crystal, space group, system, theory, remark, result
short-circuited TaN(111)/Pca2_1-Hf0.5Zr0.5O2(001)/TaN(111) heterostructure with each electrode terminated by its Ta plane, -, "8-cation-layer single-domain film, chemically ordered alloy, rock-salt TaN electrodes strained to match it, abrupt interfaces, polarization relative to cubic fluorite, F-enriched top interface (1/2 atom added per outermost cation), polarized toward the bottom electrode", RPBE on r2SCAN+rVV10 geometries, not checked against measurements; an electrode reconstructed; an electrode reconstructed in the reference capacitor, top-contact Schottky barrier for electrons minus that of the stoichiometric contact 0.30 eV
beta-Ga2O3, C2/m, "Ca on Ga's site next to a vacancy of O, charge 0, spin 1/2, on the O site with 3 Ga at a mean 1.91 Å and the Ga site with 6 O at a mean 2.00 Å, about C1 symmetry, nucleus: O with 3 Ga at 1.85 to 1.97 Å, 3.28 Å from the atom with the most spin", HSE06 hybrid DFT, this charge is never the stable one, smallest-magnitude principal value of the ¹⁷O hyperfine tensor -11.8 MHz; ¹⁷O HFC principal value Aii (second largest in magnitude) -11.9 MHz; ¹⁷O principal hyperfine coupling constant (largest in magnitude) -17.9 MHz; core correction A1c to the ¹⁷O Fermi-contact hyperfine coupling 1.30 MHz
Al(N(CH3)2)3 adsorbed on Al/Sc-terminated Al3Sc(111) precovered with 5.4 I per nm², -, periodic surface cell of 2.03 square nanometres, rev-vdW-DF2, the surface itself rearranges, net charge of the adsorbed species by Bader analysis -0.24 e; ΔΦ_ads -0.38 eV; highest harmonic vibrational frequency of the adsorbate 3031 cm^-1
reaction SiCH3* → CH3* + Si* on Sc/Si-terminated ScSi(010) (axes c < a < b), -, -, harmonic transition-state theory on rev-vdW-DF2, this method missed its lab check on barriers, "log10 kf(200 °C) in s⁻¹ 8.2; log10 kf(300 °C) in s⁻¹ 9.3; log10 kf(400 °C) in s⁻¹ 10.0; log10 of the reverse rate constant in s⁻¹ at 300 °C, per site at unit coverages 5.5"
vertically stacked bilayer of ZrSSe over GaSe (ZrSSe ordered Se-Zr-S from below) in AbbA CaB stacking, -, "bottom-up stacking notation, uppercase anions, strained into a commensurate 1×1 cell", rev-vdW-DF2, not checked against measurements, potential step (top vacuum minus bottom vacuum) 56.0 mV; rigid-layer shear mode frequency 12.4 cm^-1; out-of-plane rigid-layer mode frequency 28.9 cm^-1
PdSi, Pnma, interstitial C next to a vacancy of Si, DFT (PBEsol), "not checked against measurements; a lower pair with a displaced host atom isn't counted; only metastable, as the same atoms are lower as a pair", "relative formation energy of C (most stable site = 0) under extreme Pd-rich conditions, at which a native defect forms at no energy cost 0.24 eV; relative formation energy of C (most stable site = 0) under extreme Si-rich conditions, at which a native defect forms at no energy cost 3.45 eV; defect formation energy relative to the lowest-energy C site, with chemical potentials halfway between their extremes 1.85 eV"
α-Al2O3(0001) covered by 15.3 bridging OH groups per nm², -, "recoil ejection of Al from the surface, primary knock-on atom Al, 1.76 Å deeper than the outermost atom, 6 Al–O bonds to the slab, directed along the normal toward vacuum, 1.37 nm² cell, 0 K", RPBE on r2SCAN geometries, not checked against measurements, frozen-geometry removal energy E_rem of neutral Al 15.16 eV
Al(CH3)3 on Al/Rh-terminated RhAl(110) with 7.9 preadsorbed CH3 per nm², -, periodic surface cell of 1.01 square nanometres, rev-vdW-DF2, this method missed its lab check on clean surfaces; an adsorbed state may be short-lived; it binds differently on the clean surface, change in E_ads with respect to the pristine surface (positive = less strongly bound) 0.94 eV
bixbyite indium sesquioxide, -, "point defect B_In, In site of C2 symmetry, charge state +3, 1 unpaired electrons, B displaced off the site", DFT (PBEsol), "rough, as an atom is too loosely held to be harmonic", k_stretch(B–O) for the O closest to B among those adjacent to it or to its initial site 14.6 eV/Å²; k_stretch(B–O) for the 2nd nearest O neighbouring B or its starting site 9.1 eV/Å²; k_stretch(B–O) for the 3rd closest O to B among those adjacent to it or to its initial site 7.3 eV/Å²; radial force constant for the 4th shortest B–O contact (counting O atoms neighbouring B or its unrelaxed site) 3.9 eV/Å²; radial force constant for the 5th shortest B–O contact (counting O atoms neighbouring B or its unrelaxed site) 2.3 eV/Å²; radial force constant for the 6th shortest B–O contact (counting O atoms neighbouring B or its unrelaxed site) 0.0 eV/Å²
amorphous In-Ga-Zn oxide (In:Ga:Zn = 1:4:1), -, "Ga atom (with a share of the trapped electrons; neighbours O at 1.88, 1.89 and 1.97 Å; nearest metal Zn at 2.33 Å; 3.94 Å from the defect) at interstitial H (charge -1; as a hydroxyl; nearest metals Zn at 2.4 Å, Ga at 2.5 Å, Zn at 2.6 Å, Ga at 2.6 Å and In at 3.1 Å)", HSE06 ΔSCF on r2SCAN geometries, "not checked against measurements; a learned potential made the glass; metals trap two of the electrons, and in HSE06 such forms are almost never as stable as charge +1; includes a lasting rearrangement of the glass; without the cell's charged background, about 0.2 eV higher per unit of positive charge", Ga 2p core-level binding energy shift relative to the Ga average in the defect-free film -0.83 eV
intermediate in the gas-phase exchange of ligands between WH(O)2Cl and BH3 to give WH2(O)2 and BH2Cl, -, "S = 0, new bonds formed and old bonds not yet broken", ωB97X-D3(BJ), -, entropy relative to the separated reactants at 298 K and 1 bar -154.3 J/(mol K); W–B distance for the extra bond between the two reactants 2.38 angstrom; Mayer bond index of the additional W–B bond joining the two reactants 0.29; W–H distance for the extra bond between the two reactants 2.19 angstrom; Mayer bond index of the additional W–H bond joining the two reactants 0.17; net Hirshfeld charge on the first reactant moiety 0.07 e
wurtzite ZnS, -, "stress-free, uniform polarization reversal through the layered hexagonal structure", DFT (PBEsol), not checked against measurements, polarisation switching barrier 341.2 meV per formula unit
"SiO2(101)-supported Re_6 (α-cristobalite phase, 2.4 –OSiMe3 and 2.4 –OH per nm² of surface)", -, "most favorable adsorption geometry found, cluster unreacted with the surface", DFT (PBEsol), the same calculation in r2SCAN+rVV10 missed its lab check; an atom lies within the surface; may include a change of the surface itself; includes the cost of raising sunken adatoms to the surface; rests on an intact structure that is metastable against reacting with the surface, Eb/n relative to isolated adatoms (positive = attractive) 5.03 eV
cleavage of the Si–N bond of the silicon nitride cluster model Si(NH2)2(OH)-NHSiH3 by HF in aqueous solution, -, "no extra explicit H2O, [etchant] = 1 M, associative mechanism", ωB97M-V/SMD//B3LYP-D4, this method missed its lab check, Gibbs free energy of the product complex relative to the separated reactants at 25 °C -64.2 kJ/mol
polar o-Hf0.5Zr0.5O2 co-doped with cation-site La (3.12%) and anion-site H (1.56%), -, "0 GPa, Zr16Hf15LaO63H quasirandom supercell, single configuration", HSE06 hybrid DFT, not checked against measurements, Hill-averaged bulk modulus 208 GPa; shear modulus G (VRH) 109 GPa
dissociation of adsorbed Al(C2H5)I2 into adsorbed AlI2 and C2H5 on the Al-terminated (110) surface of D0₂₃ ZrAl3, -, -, harmonic transition-state theory on r2SCAN+rVV10//rev-vdW-DF2, the same calculation in rev-vdW-DF2 missed its lab check on barriers; the saddle has no imaginary mode on a rigid slab, "log10 kf(200 °C) in s⁻¹ 9.7; log10 kf(300 °C) in s⁻¹ 10.1; log10 kf(400 °C) in s⁻¹ 10.4; log10 of the reverse rate constant in s⁻¹ at 300 °C, per site at unit coverages 10.8; log10 of the reaction probability per incident gas molecule at 300 °C 0.0"
monoclinic zirconium oxide, P2_1/c, "Ta_Zr-H_i, charge +1, spin 1/2, about C1 symmetry, nucleus: O with 1 H at 1.92 Å, 1 Ta at 2.06 Å and 2 Zr at 2.10 to 2.17 Å, 2.06 Å from the atom with the most spin", HSE06 hybrid DFT, this charge is never the stable one, p-orbital spin population in the atom's PAW sphere 0.002 electrons
"MgZnO2:Ce (space group Pmc2₁) with Ce substituting 12.5% of Mg, [Ce_Mg] = 2.6×10²¹ cm⁻³", -, "chemically ordered alloy, periodic neutral impurities, r2SCAN lattice of the undoped host, spin-orbit coupling neglected", HSE06 on r2SCAN geometries, not checked against measurements, Fermi level relative to the conduction band minimum in the rigid-band model of the undoped host with the same number of electrons 1.589 eV; density of states at the Fermi energy for a rigid-band model of the pristine host with equal electron density 3.3e+21 per eV per cm³
shorted FeCAP made of (001)-oriented Pca21 Hf0.5Zr0.5O2 and Au(111) electrodes, -, "8-cation-plane slab with ordered cations, fcc Au epitaxially strained to the slab, atomically abrupt contacts, no domain walls, zero of polarization at cubic fluorite", r2SCAN+rVV10, this method missed its lab check; an electrode reconstructed; includes any change in the interface's bonding, electron barrier change ΔΦn upon polarization switching (away from the electrode minus toward it) -0.13 eV; λ_eff -0.010 angstrom
Ni(111) surface with an adatom, -, "reaction Ni* + 2 HCl(g) + CO(g) → NiCl2(CO)(g) + H2(g) at the added Ni atom (originally bonded to 3 Ni), in-plane supercell area: 1.30 nm2", r2SCAN+rVV10, not checked against measurements; another spin state is close in energy, ΔE_overall per atom removed -1.10 eV
wurtzite-phase Al0.67Sc0.33N(0001) layer between two platinum (111) contacts held at the same potential, -, "8 cation planes, zigzag-chain ordering, coherently strained fcc Pt, abrupt single-domain, Ru-substituted first electrode plane at the top interface, P toward the top interface", r2SCAN+rVV10, the same calculation in HSE06 missed its lab check, electron SBH at the interface on the tail side of the polarization vector 1.82 eV; electron injection barrier at the electrode to which the polarization points 1.85 eV; p-type SBH (polarization away from the interface) 1.47 eV; hole injection barrier at the electrode to which the polarization points 1.44 eV
oxygen interstitial defect in amorphous In-Ga-Zn oxide of metal composition In:Ga:Zn = 10:1:1, -, "site hosting a peroxo group at defect charge 0, each O bound to two In (2.17, 2.21 Å for one and 2.16, 2.24 Å for the other), Fermi level at the bottom of the conduction band, with respect to 1/2 O2", HSE06 hybrid DFT, "a learned potential made the glass; not checked against measurements, and a related check on crystals missed; one site in one model; includes a lasting rearrangement of the glass", formation energy in charge state 0 0.51 eV
H transfer to the surface (SiH2Cl2* → SiHCl2* + H*) on the Si-terminated Mo3Si(110) slab with a preadsorbed O layer of 17.0 atoms nm⁻², -, periodic surface cell of 1.35 square nanometres, rev-vdW-DF2, "this method missed its lab check on clean surfaces' barriers; the surface itself rearranges; the layer rearranges into a lower form than its reference; it may split as it lands; the layer has a lower arrangement that the search missed; the barrier may be too high, as the path starts above the reactants' lowest state; counts from the reactant's rearranged layer; the top may be too high, as its layer is in a higher form than the reactant's; the search may have missed a lower arrangement of the layer; may include a further rebuilding of the surface", "intrinsic activation energy of the surface step, from the adsorbed reactant 6.24 eV"
reaction Ti(CH3)Cl3* → Ti(CH2)Cl3* + H* on Al-terminated Al3Ti(110) precovered with 3.6 CH3CH(CH2)CH3 per nm², -, periodic surface cell of 1.4 square nanometres, rev-vdW-DF2, this method missed its lab check on clean surfaces' barriers; a lower path may have been missed, "intrinsic activation energy of the surface step, from the adsorbed reactant 1.50 eV; ETS − E(gas-phase reactant) 0.95 eV"